DFT results

r2SCAN+rVV10 predicts that the reaction C2H5* → H* + C2H4(g) (β-hydride elimination; the group's β H atom goes to a surface As atom that is bonded to its site) at a threefold atom at the trench's edge and the dimer atom that it bears (Ga-C2H5 and bare As) on otherwise clean GaAs(001)-β2(2×4) (2.55 nm² cell) has a d(H–As) at the TS (bond formed) of 1.61 angstrom, a TS bond length of the C–H bond that is cleaved of 1.79 angstrom, a R(Ga-C) in the transition-state geometry, shorter of the two bonds broken of 2.05 angstrom, a R(Ga-C) in the transition-state geometry, longer of the two bonds broken of 2.91 angstrom and a lower-bound estimate of the transition structure's imaginary frequency of 698 cm⁻¹.